beta-titanium was studied in SCAN, where its electronic density of states near the Fermi level (within about 0.2 eV) equals 2.177 states/eV per atom and its average vF equals 3.064 10⁵ m/s.

CaBeCoGe2 (#129) was studied in DFT (PBE), where its largest local spin magnetic moment μ_spin equals 0.000 Bohr magnetons.

B3Sb2As (#44) (biaxially strained by -0.75% in the (001) plane) was studied in HSE06+D3(BJ), where its calculated lowest direct band-gap energy E_dir equals 1.931 eV.

Mg4HfSnO8 (#10) was studied in DFT (PBEsol), where its static dielectric constant equals 13.1.

Ge2HfTiO6 (#107) was studied in DFT (PBEsol), where its harmonic mean of the directional hole effective masses equals 0.635 mₑ.

HgBi2TiO6 (#99) (pressure: 6 GPa) was studied in B3LYP, where its calculated lowest direct band-gap energy E_dir equals 3.705 eV.

Within CHGNet 0.3.0 (machine-learned potential), ordered Ge0.125Si0.875C (#156) (under +0.75% shear between [1-100] and [0001]) is found to have an elastic strain energy of 0.082 meV per atom and a shearing stress (τ) of 0.321 GPa.

PbZrO3 (lead zirconate) (#99) was studied in DFT-LDA, where its enthalpy of formation equals -2.88 eV atom⁻¹.